Calculated properties

BaNi4In6 (space group I-42m) by r2SCAN => colour CIELAB (L*) 81, colour CIELAB (a*) 0.00, colour CIELAB (b*) 1, colour CIELAB (C*) 1
PuAcLi2Se4 (space group P2/m, #10) by HSE06 => computed band gap 2.22 eV
AlGaY2Ge (space group Pmmn, #59) by r2SCAN => nearest neighbours (Al–Ge) 2.48 Å, nearest neighbours (Ga–Al) 2.52 Å, nearest neighbours (Y–Ge) 2.95 Å
C8H7IO4 (space group Fdd2, #43) by r2SCAN+rVV10 => electrons per atom (filled shells, I 5p) 4.9, band centre from the valence band top (filled shells, I 5p) -1.50 eV